Task: estimate the PBEsol result for MoRu2Cu [P4/mmm, #123] (remark: without LO-TO splitting).
Answer: highest zone-center phonon frequency 228 cm⁻¹